* BaPdSi3 (space group I4mm): HSE density of states within about 0.2 eV of the Fermi level 0.317 states/eV per atom
* Ba2CaMgC4O12 (space group Pm): GGA-PBEsol (remark: doubtful) hole mass (harmonic mean over directions) 2.215 m_e
* SrHfO3 (space group R3c), on the lattice of SrTiO3: HSE calculated band gap 6.18 eV [experiment: unstrained SrHfO3 (cubic perovskite, Pm-3m): band gap 6.1 eV]
* W2CrSe4Te2 (space group P3m1), uniaxial [0001] strain of -1.2%: rVV10 (remark: not the ground state; doubtful) calculated smallest direct gap 0.620 eV